Computed values

[HSE06@PBE] rhombohedral Bi₂Se₃ [R3̄m, #166], two-dimensional crystal, 2 layers: ionization potential = 5.8 eV
[PBE0@PBE] Janus SnSSe [P3m1, #156], two-dimensional crystal, 3 layers (remark: doubtful): ionization potential = 7.3 eV
[PBE+D3] hexagonal GaTe [P63/mmc], sheet, 1 layer: ionization potential = 5.3 eV [lab value: GaTe (C2/m): ionisation energy 4.95 eV]
[PBEsol+D3(BJ)] 2H-AlN(101̄0), 8.1 Å film: ionization potential = 5.7 eV [lab value: AlN (P63mc): ionisation energy 9.5 eV (air-exposed epitaxial film, unchanged after sputter and anneal, synchrotron ARUPS)]
[RPBE] beta-KBiS₂(112̄0), 8.2 Å film: ionization potential = 4.3 eV
[PBE+D3(BJ)] In2TeSe [Cm], sheet, 2 layers (remark: doubtful): ionization potential = 5.2 eV
[DFT (PBE)] hexagonal ZnSe(101̄0), 3.5 Å film: ionization potential = 5.8 eV [lab value: ZnSe (F-43m): ionisation energy 6.76 eV]
[DFT (r2SCAN)] In₄Te₂SeS [Cm, #8], two-dimensional crystal, 1 layer (remark: doubtful): ionization potential = 5.5 eV